Within r²SCAN, MnSiN2 (space group Pna21) (spins ferromagnetic) is found to have a largest spin moment on one atom of 4.029 μB.
Na2CaNiF7 (space group Ima2) was studied in PBE+U, where its largest spin moment on one atom equals 2.340 μB.
Within PBE, EuZnAlP2 (space group Cm) is found to have a largest spin moment on one atom of 6.543 μB and an energy relative to the P21/m order of -0.400 meV/atom.
Within r²SCAN, LaMn2PbO6 (space group R32) is found to have a largest spin moment on one atom of 3.410 μB.
Within PBEsol, a 2D sheet of VOBrI is found to have a largest spin moment on one atom of 0.726 μB.
CeZn5 (space group P6/mmm) was studied in r²SCAN, where its largest spin moment on one atom equals 0.898 μB.
Within PBE+U, RbMgMnF6 (space group Imma) is found to have a largest spin moment on one atom of 3.810 μB.
Within PBE+U, CoNi3O4 (space group P2/m) (-0.75% uniaxial strain along [100]) is found to have a largest spin moment on one atom of 2.597 μB.